First-principles data

ωB97X-D3(BJ) run on gaseous Pt(MeCp)HMe2⁺, doublet, rearranged, cation of: hydridodimethyl(methylcyclopentadienyl)platinum finished: Pt-C distance (min.) = 2.041 Å, Pt-H distance (min.) = 2.028 Å
ωB97X-D3(BJ) run on gaseous Pt(CO)2(NCMe), name: (acetonitrile)dicarbonylplatinum finished: center-to-ligand d_min(Pt–C) = 1.901 Å, center-to-ligand d_max(Pt–C) = 1.974 Å, Pt–N interatomic distance = 2.133 Å, θ_C-Pt-C = 107 deg, smallest C–Pt–N valence angle = 107 deg, θ_max(C–Pt–N) = 146 deg